Formula  Symmetry  Case  Functional  Remark  Result
Ti3Ni  Imm2, #44  Co atom occupying a Ni lattice site (Co_Ni), 1-in-9 replacement  PBEsol  -  density of states N(E) averaged over approximately EF ± 0.4 eV 1.190 states/eV per atom
TaPd2  -  (001) film, about 12 Å thick  LDA  doubtful  density of states N(E) averaged over approximately EF ± 0.2 eV 0.760 states/eV per atom
MoCuAl2  P4/mmm  neutral Cu vacancy, 32-atom cell  PBEsol  -  density of states N(E) averaged over approximately EF ± 0.4 eV 0.528 states/eV per atom; near-EF spin polarization 3.24 %; largest atomic spin magnetic moment 0.304 μB
Hf3NbCo2  P4/mmm, #123  -  r2SCAN  -  calculated energy gap 0.00 eV
LaPdHg  P31m, #157  -  AM05  -  density of states N(E) averaged over approximately EF ± 0.4 eV 0.698 states/eV per atom
ordered Mg0.75Hg0.25S  P-43m, #215  -  HSE06  -  calculated largest gap near EF 2.994 eV; calculated gap between the highest occupied and lowest unoccupied levels 2.994 eV
Fe2TlSe2  I4/mmm  -  r2SCAN  doubtful: it relaxed to a cell whose proportions differ from the given one's by over 8%  density of states N(E) averaged over approximately EF ± 0.2 eV 0.604 states/eV per atom; near-EF spin polarization -87.31 %; largest atomic spin magnetic moment 3.262 μB
HfTi7C2N2  Pmm2, #25  neutral N-on-C antisite defect (N_C) (site 1 of 2), 36-atom supercell, elemental reference states  r2SCAN+SOC  doubtful: it includes the strain energy of another functional's geometry  defect formation enthalpy ΔHf -2.05 eV
YLuO3  R-3, #148  Ti atom occupying an Y lattice site (Ti_Y), 1-in-6 replacement  r2SCAN  -  lattice constant a 5.667 Å; lattice constant c 14.77 Å; avg. dopant–NN distance (6 neighbors) 2.117 Å; volumetric strain based on volume per atom -2.663 %
NaSmSe2  R-3m  (11-20) surface, 4.2 Å film  r2SCAN  -  electron affinity (EA) 4.76 eV
Au2CuIn (100)  I4/mmm, #139  4.2 Å thick  r2SCAN  -  surface energy 0.80 J/m^2
ordered WS0.5Se1.5  P3m1, #156  neutral W self-interstitial (W_i), 48-atom supercell, elemental reference states  HSE06  doubtful: it includes the strain energy of another functional's geometry  defect formation enthalpy ΔHf 5.91 eV